Calculated properties

When the (0001) surface of AlN, three quarters of its topmost aluminum atoms capped by NH₂ and the remainder by NH₃, after exchanging 1.0 NH₂ per square nanometer for fluorine (cell area 1.00 nm²) is calculated with r²SCAN+rVV10 (remark: the polar slab has an unscreened field), the vacuum potential energy step change from the unmodified surface, relative to the deep-slab potential is 0.37 eV. We ran rev-vdW-DF2//r²SCAN+rVV10 on a restructured amorphous Si₃N₄ surface bearing NH₂ and NH following exchange of 3.4 NH₂ per nm² for chlorine (cell area 1.16 nm²) (remark: a rebuilt layer, which a real surface needn't reach; one patch of a glass that a learned potential made) and found that its vacuum potential energy step change from the unmodified surface, relative to the deep-slab potential is 1.20 eV. We ran RPBE//r²SCAN+rVV10 on hydroxylated α-Al2O3(0001), with 15.3 bridging OH per nm², after replacing 10.2 OH per nm² by F (1.37 nm² cell) and found that its vacuum potential energy step change from the unmodified surface, relative to the deep-slab potential is 2.46 eV. When initially bare rutile TiO2(110), after replacing 2.6 O per nm² by 2 Cl each (1.15 nm² cell) is calculated with r²SCAN+rVV10 (remark: a rebuilt layer, which a real surface needn't reach; sensitive to the slab's thickness), the vacuum potential energy step change from the unmodified surface, relative to the deep-slab potential is 0.92 eV.